{"formula": "AsOF3", "sg": "P1, no. 1", "xc": "r²SCAN+rVV10", "mean Bader basin volume (As) [Å³]": 6.2, "mean Bader basin volume (O) [Å³]": 14.2, "mean Bader basin volume (F) [Å³]": 14.4}